Computed values

Formula & Case & Functional & Remark & Rising-edge energy at 0.25 Mb in the O K-edge absorption spectrum [eV] & Center of gravity of the O K-edge absorption from 528 to 548 eV [eV] & Location of the 1st of 3 maxima in the O K-edge absorption cross-section [eV] & O K-edge NEXAFS peak energy (2nd peak out of 3) [eV] & O K-edge photoabsorption peak location (no. 3 of 3) [eV] \\
\hline
amorphous phase of In-Ga-Zn-O with 4:1:1 cation stoichiometry & O atom (neighbours Zn at 1.90 Å (which has 4 O), Zn at 1.94 Å (4 O), In at 2.07 Å (5 O)), quenched sample no. 6, free of defects, convolved with a 1 eV broadening function, energies calibrated on the observed peak of ZnO & r2SCAN with a full core hole & such values missed their lab check; a learned potential made the glass & 531.35 & 538.57 & 534.3 & 537.2 & 544.8 \\